Calculated properties

r²SCAN+U predicts that Ni2OF3 in #38 has a mass density of 4.79 g/cc.
Experiment gives GeSe (Pnma) a cohesive energy of 642 kJ/mol, or 3.33 eV per atom (heats of formation). Experiment gives GeSe (orthorhombic, Pnma) a density of 5.6 g/cm³ (298 K). r²SCAN+rVV10 gives rhombohedral GeSe a mass density of 5.49 g/cc and an atomisation energy per atom of 3.57 eV atom⁻¹.
r2SCAN predicts that Ag2WS4 in I-42m has a mass density of 4.91 g/cc, an E_compound − E_competing phases of 63 meV atom⁻¹ and an atomisation energy per atom of 4.02 eV atom⁻¹.
r2SCAN gives LiSbO3 in #70 a mass density of 5.07 g/cc, an E_compound − E_competing phases of 18 meV atom⁻¹ and an atomisation energy per atom of 4.36 eV atom⁻¹.
r2SCAN predicts that Hf2Nb2BC3 in #123 has a mass density of 10.14 g/cc, an E_compound − E_competing phases of 74 meV atom⁻¹, an atomisation energy per atom of 7.68 eV atom⁻¹ and an electronic DOS g(E_F) of 0.23 per eV per atom.
r2SCAN predicts that Sc2Zr2O7 in Cm has a mass density of 4.97 g/cc, an E_compound − E_competing phases of 50 meV atom⁻¹ and an atomisation energy per atom of 7.32 eV atom⁻¹.
r²SCAN+rVV10 predicts that CsInI3 in #221 has a mass density of 4.74 g/cc, an atomisation energy per atom of 2.64 eV atom⁻¹ and an electronic DOS g(E_F) of 0.224 per eV per atom.
r²SCAN+U+rVV10 predicts that TlFeO2 in #46 has a mass density of 7.64 g/cc and an E_compound − E_competing phases of 0 meV atom⁻¹.
r²SCAN+U gives Na3Co5O10 in #8 a mass density of 4.61 g/cc and an E_compound − E_competing phases of 29 meV atom⁻¹.
r2SCAN predicts that Pt5IrO8 in #115 has a mass density of 12.31 g/cc, an atomisation energy per atom of 4.74 eV atom⁻¹ and an electronic DOS g(E_F) of 0.622 per eV per atom.
r²SCAN+rVV10 predicts that Na2CuBe3P3 in #63 has a mass density of 2.60 g/cc and an atomisation energy per atom of 3.60 eV atom⁻¹.
r2SCAN gives RbBF4 in #62 a mass density of 3.15 g/cc, an E_compound − E_competing phases of -299 meV atom⁻¹ and an atomisation energy per atom of 5.00 eV atom⁻¹.
r²SCAN+rVV10 gives Y2Ac3Te3 in #193 a mass density of 7.95 g/cc, an E_compound − E_competing phases of 206 meV atom⁻¹, an atomisation energy per atom of 4.58 eV atom⁻¹ and an electronic DOS g(E_F) of 0.52 per eV per atom.
r²SCAN+rVV10 predicts that Cr2CCl2 in #164 has a mass density of 4.24 g/cc, an E_compound − E_competing phases of 4 meV atom⁻¹ and an atomisation energy per atom of 4.44 eV atom⁻¹.
r2SCAN predicts that CrFe2Co2B5 in #11 has a mass density of 7.00 g/cc, an E_compound − E_competing phases of 12 meV atom⁻¹, an atomisation energy per atom of 5.62 eV atom⁻¹ and an electronic DOS g(E_F) of 0.33 per eV per atom.
Experimentally, V2O5 (orthorhombic, Pmmn) has a cohesive energy of 3802 kJ/mol (atomization energy at 0 K). Experimentally, V2O5 (shcherbinaite, Pmmn) has a density of 3.36 g/cm³ (synthetic). r2SCAN gives V2O5 in #9 a mass density of 2.27 g/cc, an E_compound − E_competing phases of 42 meV atom⁻¹ and an atomisation energy per atom of 5.80 eV atom⁻¹.
r2SCAN predicts that NaTl3 in #221 has a mass density of 9.44 g/cc, an E_compound − E_competing phases of 8 meV atom⁻¹, an atomisation energy per atom of 1.92 eV atom⁻¹ and an electronic DOS g(E_F) of 0.56 per eV per atom.
r²SCAN+rVV10 predicts that Na2Mn2BiAs in #99 has a mass density of 5.33 g/cc, an E_compound − E_competing phases of 23 meV atom⁻¹ and an atomisation energy per atom of 2.95 eV atom⁻¹.
r²SCAN+rVV10 predicts that Mg2ZnP2 in #164 has a mass density of 3.22 g/cc, an E_compound − E_competing phases of 13 meV atom⁻¹ and an atomisation energy per atom of 3.11 eV atom⁻¹.
r2SCAN predicts that ReIr in Pmma (no spin) has a mass density of 21.98 g/cc, an atomisation energy per atom of 7.65 eV atom⁻¹ and an electronic DOS g(E_F) of 0.447 per eV per atom.
r2SCAN predicts that SrY2Al2O7 in I4/mmm has a mass density of 5.39 g/cc, an E_compound − E_competing phases of 1 meV atom⁻¹ and an atomisation energy per atom of 6.64 eV atom⁻¹.
r²SCAN+rVV10 gives CsPdBr3 in #221 a mass density of 5.53 g/cc, an E_compound − E_competing phases of -34 meV atom⁻¹ and an atomisation energy per atom of 3.05 eV atom⁻¹.
r2SCAN predicts that NaMnAlAs2 in #115 has a mass density of 3.47 g/cc, an E_compound − E_competing phases of 86 meV atom⁻¹ and an atomisation energy per atom of 3.30 eV atom⁻¹.
r2SCAN gives Os2TiSn in #225 a mass density of 14.60 g/cc, an E_compound − E_competing phases of 95 meV atom⁻¹ and an atomisation energy per atom of 6.30 eV atom⁻¹.
r²SCAN+U predicts that Li2NiTeO6 in #43 has a mass density of 4.79 g/cc and an E_compound − E_competing phases of 72 meV atom⁻¹.
r²SCAN+D4 predicts that NO3I in #2 has a mass density of 3.38 g/cc.
r²SCAN+rVV10 predicts that Cs2BeSiO4 in #8 has a mass density of 4.29 g/cc, an E_compound − E_competing phases of 38 meV atom⁻¹ and an atomisation energy per atom of 5.34 eV atom⁻¹.
r²SCAN+rVV10 gives Na5CrBr8 in #65 a mass density of 3.44 g/cc, an E_compound − E_competing phases of 22 meV atom⁻¹ and an atomisation energy per atom of 3.09 eV atom⁻¹.
r²SCAN+U gives Cs3Co2O5 in Cm a mass density of 4.11 g/cc and an E_compound − E_competing phases of 45 meV atom⁻¹.
Experiment gives Sr(N3)2 (Fddd) a density of 2.73 g/cm³. r²SCAN+rVV10 predicts that Sr(N3)2 in Fddd has a mass density of 2.80 g/cc, an E_compound − E_competing phases of 35 meV atom⁻¹ and an atomisation energy per atom of 4.68 eV atom⁻¹.
r²SCAN+U predicts that Mn2FeF6 in P42/mnm has a mass density of 4.01 g/cc and an E_compound − E_competing phases of 2 meV atom⁻¹.
r2SCAN predicts that LiAgO2 in #44 has a mass density of 4.94 g/cc and an atomisation energy per atom of 3.36 eV atom⁻¹.